Simulation summary

* an isolated pair of neutral Ag and Ir atoms, lowest electronic state found, relative to the separate atoms: scalar-relativistic CCSD(T) (remark: not checked against measurements; lacks spin-orbit coupling, which matters here) interatomic potential energy U(r) at r = 1.1 Å 169.6 eV, interatomic potential energy U(r) at r = 1.2 Å 109.2 eV, interatomic potential energy U(r) at r = 1.3 Å 70.32 eV, interatomic potential energy U(r) at r = 1.4 Å 45.32 eV, interatomic potential energy U(r) at r = 1.5 Å 28.84 eV, interatomic potential energy U(r) at r = 1.6 Å 18.17 eV